According to DFT (r2SCAN), Rb2C2O4 in Pbam has a magnetic moment of 0.00 μB/atom.